Calculated properties

crystal, symmetry, case, theory, remark, result
Tl₃NaBr₄, "Cmmm, #65", -, r²SCAN, -, E_f -1.25 eV/atom
Cd₂HfMg, "P4/mmm, #123", -, GGA-PBEsol, -, average volume per atom 20.3 Å³/atom
Hf4PtPd, P4/mmm, -, v2-sregTM, -, average DOS within approximately ±0.4 eV of the Fermi level 0.618 states/eV per atom
Sn4SeTe3, P2/c, "As substituting for Se, 1 in 4", HSE, -, theoretical highest occupied to lowest unoccupied eigenvalue gap 0.000 eV
RuMn₄Hf₅(110) surface, "P4/mmm, #123", 6.7 Å slab, HSE, -, theoretical VBM–CBM gap 0.00 eV
MgSc3Fe2, P4/mmm, -, r²SCAN, -, average DOS within approximately ±0.2 eV of the Fermi level 0.759 states/eV per atom
Pt₄Ni₄Ru₄TiTa₃, "Immm, #71", -, GGA-PBEsol, -, average volume per atom 13.7 Å³/atom
Y₆Mg₂C, "C2/m, #12", -, PET-MAD-S 1.6 (machine-learned potential), doubtful, average volume per atom 27.4 Å³/atom
SnTiScN, "P6₃mc, #186", -, AM05, -, average DOS within approximately ±0.4 eV of the Fermi level 0.517 states/eV per atom
CuNi₃Co₃(0001) surface, "P6₃/m, #176", 10.0 Å slab, GGA-PBEsol, -, surface energy 2.29 J/m²
Sc₅RbTe₄Se₄, "Cm, #8", -, GGA-PBEsol, -, directionally averaged hole effective mass (harmonic mean) 0.243 m0; mixing energy relative to RbSc₅Te₈ and RbSc₅Se₈ in the C2/m structure 11.66 meV/atom
Zn₂AuBaSi, "I4mm, #107", -, DFT-LDA, -, average volume per atom 20.0 Å³/atom
Hf4ZrS10, C2/m, -, DFT-LDA, doubtful: it includes the strain energy of another functional's geometry, E_f -1.78 eV/atom
Ba4Mg4Pb3Ge, I4mm, -, r²SCAN, -, calculated density 5.643 g cm⁻³; avg. NN distance rNN 3.162 angstrom; lattice parameter along the a axis 6.952 angstrom; lattice parameter c 16.33 angstrom; average nearest-neighbor distance around Pb (CN = 4) 3.050 angstrom; average nearest-neighbor distance around Ge (CN = 4) 2.876 angstrom
Al₅In₂P₃Sb₄, "R3m, #160", "S atom occupying a P lattice site (next to 1 Al and 3 In), dopant: S, 16.7%", r²SCAN, -, lattice parameter along the a axis 4.264 angstrom; lattice parameter c 72.65 angstrom; mean dopant-site bond length (CN = 4) 2.542 angstrom; atomic volume change ΔΩ/Ω0 0.865 %
ordered TlCl₀.₆Br₀.₄(010) surface, "C2/m, #12", 4.4 Å slab, DFT-LDA, -, theoretical VBM–CBM gap 3.43 eV
InCu₂Mg(110) surface, "Fm-3m, #225", 8.9 Å slab, r²SCAN, doubtful, WF 4.11 eV
Ir₂CaO₆(11-20) surface, "P-31m, #162", 7.9 Å slab, r²SCAN, -, electron affinity χ 5.69 eV
Bi₃PS₃(010) surface, "P2₁/m, #11", 8.1 Å slab, GGA-PBEsol, -, electron affinity χ 4.32 eV
Ra2SrPo3, P-3m1, "(10-10) surface, 17.4 Å film", TM, -, IP 4.18 eV
Ru2PtGa4, I4/mmm, "Ir substituting for Pt, 1 in 4", TM, doubtful: it includes the strain energy of another functional's geometry, ΔE_sub 0.07 eV
thallium trifluoride (TlF₃), "Pnma, #62", "(010) slab, 10.6 Å slab", HSEsol, -, electron affinity χ 7.62 eV
WTiN(110) surface, "I4₁md, #109", 7.4 Å slab, HSE, -, average DOS within approximately ±0.2 eV of the Fermi level 0.471 states/eV per atom
Mg2Rh, -, "(110) film, about 11 Å thick", r²SCAN, -, theoretical VBM–CBM gap 0.00 eV
BiAgSr(11-20) surface, "R-3m, #166", 10.0 Å slab, SevenNet-0 (machine-learned potential), -, surface energy 0.44 J/m²
Pt₁₃Fe₃, "Amm2, #38", -, r²SCAN, -, average DOS within approximately ±0.4 eV of the Fermi level 0.853 states/eV per atom; spin polarization around the Fermi energy -23.27 %; maximum spin magnetic moment on a single atom 3.410 μB
CuSiAsS, "R3m, #160", -, PET-OMAD-S (machine-learned potential), without LO-TO splitting, highest Γ-point phonon frequency 546 cm-1
Al₄Cu₂AgIr, "P3m1, #156", "neutral Al on the Ag site, 32-atom cell, μi = μi(pure element)", PET-OMAD-S (machine-learned potential), -, formation energy 0.04 eV
RuZrI₆, "P31m, #157", "Sc atom occupying a Zr lattice site, 1 out of 6", DD-r2SCANH, doubtful, theoretical largest energy gap near the Fermi level 1.376 eV
In4P3As, P3m1, "neutral In interstitial, 32-atom cell", r²SCAN, -, theoretical largest energy gap near the Fermi level 0.211 eV; theoretical highest occupied to lowest unoccupied eigenvalue gap 0.000 eV
HfGe₂Si₃N₈, "C2/m, #12", -, TASK, -, theoretical largest energy gap near the Fermi level 2.372 eV; theoretical highest occupied to lowest unoccupied eigenvalue gap 2.372 eV
Al₄Pt₂Cr, "C2/m, #12", "Ga atom occupying an Al lattice site (11-fold site), 1 out of 24", MS-B86bl, -, average DOS within approximately ±0.4 eV of the Fermi level 0.193 states/eV per atom; total spin moment per cell 0.026 μB; maximum spin magnetic moment on a single atom 3.100 μB